Computed values

DFT (PBEsol) gives Ru3Co5Ni2 (space group Cm) an average distance between Ru and its 12 nearest neighbours of 2.538 Å.
r2SCAN+SOC predicts that the (101̄0) surface of Pd6 Sc1 Sn2 (space group P6̄2m, #189) (film thickness 6.5 Å) (remark: doubtful) has a mean density of states in a window of roughly ±0.2 eV centred on EF of 0.342 states/eV per atom.
PET-OMat-S (machine-learned potential) gives a neutral xenon interstitial (Xeᵢ) in Te1 Y8 (space group P6̄2m, #189) (Y-rich environment, 27 atoms per supercell) an E_f of 3.1 eV.
DFT (r2SCAN) gives the (100) surface of In1 Pd3 (space group Pmmn, #59) (film thickness 4.6 Å) an E_surf of 1.3 J m-2.
DFT (LDA) gives the (100) surface of Si2 Ti1 W1 (space group Pmn2₁, #31) (film thickness 6.0 Å) a mean density of states in a window of roughly ±0.2 eV centred on EF of 0.682 states/eV per atom.
vdW-DF-cx predicts that a gold dopant on a nickel site (AuNi) (14-fold site) in dinickel germanide (Ni₂Ge) (space group P6₃/mmc, #194) (on 1 of 24 sublattice sites) has a mean density of states in a window of roughly ±0.4 eV centred on EF of 0.577 states/eV per atom.
WC gives Hf2 Pt1 Si3 (space group Fmmm, #69) a mean density of states in a window of roughly ±0.4 eV centred on EF of 0.321 states/eV per atom.
rMS-RPBEl predicts that the (101̄1) surface of AlB2-type magnesium diboride (film thickness 8.5 Å) has a mean density of states in a window of roughly ±0.2 eV centred on EF of 0.242 states/eV per atom.